Task: estimate the r²SCAN result for a (001) slab of tetragonal barium magnesium disilicate (Ba<sub>2</sub>MgSi<sub>2</sub>O<sub>7</sub>) (P-42<sub>1</sub>m) (outermost layer 2 Ba, subsurface 2 O, from the bulk band edges).
Answer: IP 3.3 eV

Task: estimate the RPA+ on r²SCAN's orbitals result for B migration by the interstitial mechanism in ZrO2 (tetragonal, charge +3) (remark: With this defect the whole of the smaller supercell can distort from the tetragonal structure, and fall in r2SCAN by 0.2 eV; this method missed its lab check).
Answer: ΔE<sub>m</sub> for migration in the (0 0 1) plane 1.22 eV